β-silicon carbide, Pd-on-C substitution (Pd_C), charge +2, defect conc. 1E20 cm-3, w/o free-carrier scattering | r2SCAN + T-matrix and Boltzmann transport (remark: this method missed its lab check on dopants that give free carriers; the defect's scattering is probably a little low; may not be converged in the phonon mesh) | 200 K lattice thermal conductivity: 249 W/m·K | 400 K lattice thermal conductivity: 167 W/m·K | 600 K lattice thermal conductivity: 125 W/m·K